KAg5S3 (P-62c), N on S's site, site 6h at 0.45 0.22 0.25, in the growth that favours it most by r2SCAN with HSE06 band edges -> energy of defect formation with the Fermi level at the gap centre 4.30 eV
ZrO2 (P42/nmc), V on Zr's site by HSE06 hybrid DFT -> (+/0) donor level above the valence band 2.41 eV, donor ionization energy (+/0) 3.31 eV, acceptor ionization energy (0/−) 2.71 eV, (0/−) acceptor level below the conduction band 3.00 eV, (−/2−) double acceptor level above the valence band 4.89 eV, (−/2−) double acceptor level below the conduction band 0.83 eV
monoclinic SnCdAg2Te3S (010) (Cm), Ag termination above 2 Te by r2SCAN+rVV10 -> vacuum work function 5.43 eV
orthorhombic MgCaGe (Pnma), Mg self-interstitial by r2SCAN with HSE06 band edges (remark: further charges may be stable) -> (2+/+) double donor level above the valence band 0.24 eV, (2+/+) double donor level below the conduction band 0.05 eV, (+/0) donor level above the valence band 0.28 eV, donor ionization energy (+/0) 0.01 eV
wurtz-stannite CdAg2GeS4, self-trapped hole (STH) by r2SCAN meta-GGA (remark: no self-trapped carrier was found) -> self-trapping energy 0.00 eV
half-Heusler BiPdHo, C-on-Bi substitution by HSE06 hybrid DFT (remark: 4f levels left out) -> acceptor ionization energy (0/−) 0.00 eV, (0/−) acceptor level below the conduction band 0.14 eV
Sc5Ag4Zn (P4/mmm), (100) surface, ending in Zn (out of Ag4Zn) over 5 Sc by r2SCAN meta-GGA -> vacuum work function 3.70 eV
trigonal MnMg2Br6 (P-31m) by HSE06 hybrid DFT -> theoretical monolayer band gap 5.05 eV
monoclinic Y6C3S2 (131) (C2/m), 3 Y termination above C3S2 by r2SCAN meta-GGA -> surface energy 0.92 J m⁻²
Co2MnO6 (P-1) by r2SCAN+U+rVV10 -> monolayer thickness between outermost atomic centers 1.91 Å, relaxation strain of the exfoliated layer -0.2 %, interlayer spacing in the crystal 4.39 Å, shortest interlayer contact 2.97 Å
γ-Y2Si2O7 (P21/c), (011) surface, ending in YO over O by r2SCAN meta-GGA -> Δz of surface Y (positive away from the slab center) -0.20 Å, Δz of surface O (positive away from the slab center) 0.11 Å
Ga2Te2Se (Cc), (20-1) surface, ending in Ga over Se and, on the other side, ending in Te over Ga by r2SCAN+rVV10 -> mean surface energy γ 0.51 J m⁻², average isotropic surface stress (positive = tensile) 0.2 N/m
orthorhombic Al3Co5 (110) (Cmmm), CoAl termination above 2 Co by r2SCAN meta-GGA -> vacuum work function 4.37 eV
monoclinic CdMgTe2 (Cm), Cd-on-Mg antisite defect, 2a site (0.25, 0, 0.75), most favorable growth conditions for the defect by r2SCAN+rVV10 with HSE06 band edges -> energy of defect formation with the Fermi level at the gap centre -0.01 eV
rhombohedral SrBa2TeO6 (R-3), Ba-on-Sr antisite defect by r2SCAN with HSE06 band edges (remark: further charges may be stable) -> no. of unpaired electrons for defect charge +1 1, no. of unpaired electrons for defect charge 0 0.00
hexagonal Nb2Cs3Br9 (10-11) (P6_3/mmc), Br termination above Cs, from the bulk band edges by r2SCAN+rVV10 -> conduction band minimum below the vacuum level 3.73 eV